Simulation summary

Formula; Space group; System; Theory; Result
InS2Te; R-3m, rhombohedral; (10-10) facet, 10.9 Å thick film; HSE06; calculated band gap 0.00 eV
Br3FeTl; Pnma, orthorhombic; (001) facet, 22.6 Å thick film; PBEsol; "density of states within about 0.2 eV of the Fermi level 0.783 states/eV per atom; spin polarisation near the Fermi level -100 %; largest spin moment on one atom 3.476 μB"
CaLa2ORhS5; P1, triclinic; -; SevenNet-0 (machine-learned potential); "shear modulus (Hill average) 19.92 GPa; Young's modulus (Hill average) 53.72 GPa; highest zone-centre vibration of the computed cell 402.0 cm⁻¹; Poisson's ratio (Hill average) 0.348; longitudinal speed of sound in a polycrystal 4.294 km/s; transverse speed of sound in a polycrystal 2.073 km/s"
Sb2SeTe2; P-1; sheet, 2 layers; PBEsol+D3(BJ); electron affinity 4.58 eV